- 4-atom Re nanocluster on the hydroxylated α-Al2O3(0001) surface carrying 15.3 bridging OH per nm², minimum-energy configuration found, non-reacted with the surface: rev-vdW-DF2 (remark: the same calculation in r2SCAN+rVV10 missed its lab check; may include a change of the surface itself) ΔE for detaching one adatom to infinite separation on the surface 5.10 eV
- a 6-atom Sb cluster on bare cubic TaN(100), distorted, lowest form found, unreacted with the surface: RPBE (remark: the same calculation in r2SCAN+rVV10 missed its lab check; a larger cell may hold a lower, longer shape; a cluster reacted with the surface in this method; a soft, vacancy-free slab, unlike the real crystal) ΔE for detaching one adatom to infinite separation on the surface 0.76 eV